DFT results

Hf3N8Si3 in R3, uniaxial [0001] strain of +0.75%; HSE06@PBE; calculated smallest direct gap: 4.019 eV
Cd4ZnHgTe6 in Pm, +2.25% uniaxial strain along [010], other dimensions held; DFT-r2SCAN; calculated smallest direct gap: 0.760 eV